First-principles data

## silver tetracyanoborate (P-43m)
PET-MAD-S 1.6 (machine-learned potential) results
isotropic shear modulus μ (Hill approximation): 3.25 GPa
Young's modulus (Voigt–Reuss–Hill average): 9.51 GPa
C11: 42.73 GPa
C12: 41.09 GPa
C44: 7.36 GPa
Hill-averaged Poisson ratio: 0.462

## Ir3PtRh3 (R-3)
MACE-MPA-0 (machine-learned potential) results
isotropic shear modulus μ (Hill approximation): 167.3 GPa
Young's modulus (Voigt–Reuss–Hill average): 430.6 GPa
C11: 576.6 GPa
C12: 225.7 GPa
C13: 205.8 GPa
C33: 603.2 GPa

## Co4NiPd8Pt3 (R3m)
PET-OMat-S (machine-learned potential) results
isotropic shear modulus μ (Hill approximation): 66.97 GPa
Young's modulus (Voigt–Reuss–Hill average): 178.4 GPa
C11: 283.3 GPa
C12: 133.6 GPa
C13: 114.2 GPa
C33: 301.5 GPa

## Al6AsP5 (C222)
GFN1-xTB (tight binding) results
isotropic shear modulus μ (Hill approximation): 36.49 GPa
Young's modulus (Voigt–Reuss–Hill average): 93.15 GPa
Hill-averaged Poisson ratio: 0.277
empirically estimated Vickers hardness: 5.509 GPa

## CoFe5Pd2Pt2 (Pmm2)
PET-OMat-S (machine-learned potential) results
isotropic shear modulus μ (Hill approximation): 53.19 GPa
Young's modulus (Voigt–Reuss–Hill average): 141.3 GPa
max. Γ phonon freq. (computed cell): 233.4 cm-1
E_mix (ref. Fe5CoPt4 and Fe5CoPd4, both Pmmm): -3.914 meV per atom
Hill-averaged Poisson ratio: 0.328
longitudinal sound velocity vl (polycrystalline): 4.226 km/s

## ordered GeS0.5Se1.5 (Cm)
SevenNet-l3i5+D3(BJ) (machine-learned potential) results
remark: doubtful: it relaxed to a cell whose proportions differ from the given one's by over 8%
isotropic shear modulus μ (Hill approximation): 6.28 GPa
Young's modulus (Voigt–Reuss–Hill average): 16.49 GPa
Hill-averaged Poisson ratio: 0.313

## CuLa4PdSn8 (Cm)
MACE-MPA-0 (machine-learned potential) results
isotropic shear modulus μ (Hill approximation): 32.83 GPa
Young's modulus (Voigt–Reuss–Hill average): 83.88 GPa
max. Γ phonon freq. (computed cell): 218.4 cm-1
E_mix (ref. La2CuSn4 and La2PdSn4, both Amm2): -0.359 meV per atom
Hill-averaged Poisson ratio: 0.277
longitudinal sound velocity vl (polycrystalline): 3.822 km/s

## Ge6SSe3Sn2Te4 (Pm)
PET-OMat-S (machine-learned potential) results
isotropic shear modulus μ (Hill approximation): 17.54 GPa
Young's modulus (Voigt–Reuss–Hill average): 44.13 GPa
max. Γ phonon freq. (computed cell): 217.4 cm-1
E_mix (ref. SnGe3Se2Te2 and SnGe3S2Te2, both R3m): -0.120 meV per atom
Hill-averaged Poisson ratio: 0.258
longitudinal sound velocity vl (polycrystalline): 3.106 km/s